Calculated properties

EAM (force field) predicts that Al2WMo3 (P2/m) has a volume of 16.4 Å³/atom.

DFT (PBE) gives a neutral C-on-N antisite in HfTaCN (R3m) (28-atom cell, from the pure elements) (remark: doubtful: it includes the strain energy of another functional's geometry) a formation energy of 1.30 eV.

HSE06@PBE gives a (0001) film of CaMg2Sb2 (calcium magnesium antimonide) (about 8 Å thick, with cadmium in place of the outermost magnesium) a calculated smallest direct gap of 1.436 eV.

DFT (r2SCAN) gives scheelite HfGeO4 (001) (d_slab = 8.0 Å) a calculated smallest direct gap of 4.633 eV.

DFT (PBE) gives a C substitutional on N (site 2 of 4) in GeSi2N4 (P21/m) (doped with 12.5% carbon) a net spin moment of the cell of 1 μB and a largest spin moment on one atom of 0.224 μB.

DFT (r2SCAN) predicts that hexagonal Laves phase TaCr2 (10-10) (d_slab = 12.6 Å) (remark: doubtful: it includes the strain energy of another functional's geometry) has a surface energy of 3.44 J/m2.

Experimentally, undoped Ta2O5 (phase not stated) has a band gap of 3.9 eV. rSCAN gives N substituting for O (site 3 of 3) in Ta2O5 (Cmmm) (20% N) (remark: doubtful) a calculated widest gap near the Fermi level of 0.766 eV.

DFT (PBEsol) predicts that Ge2SiC (11-20) (P3m1) (d_slab = 8.7 Å) has a surface energy of 0.44 J/m2.

LAK gives KBiS2 (potassium bismuth sulfide) (R-3m) (remark: doubtful: it includes the strain energy of another functional's geometry) a formation energy of -0.96 eV/atom.

DFT (PBEsol) predicts that a Hf substitutional on Ta in TaSi2 (tantalum silicide) (P3112) (1 out of 9) has a substitution energy of -0.16 eV.

PET-OMat-S+D3(BJ) (machine-learned potential) predicts that a neutral vacant N site (site 1 of 6) in InAl2N3 (indium aluminum nitride) (Cm) (36-atom supercell, elemental reference states) has a formation energy of 2.30 eV.

In the lab, SnS (Pnma) shows an ionisation energy of 4.71 eV (single crystal, 300 K, XPS). DFT (PBEsol) predicts that a (010)-oriented surface of SnS (tin sulfide) (Pnma) (d_slab = 8.0 Å) has an ionization potential of 5.13 eV.